When Ga1 Hf1 Zn2 in P4/mmm is calculated with PET-OMat-S (machine-learned potential), the volume is 16.5 Å³/atom.

We ran PBE+D3(BJ) on I6 K5 Rb1 in C2/m and found that its lowest optical phonon at the zone centre (negative if imaginary) is 36.12 cm⁻¹.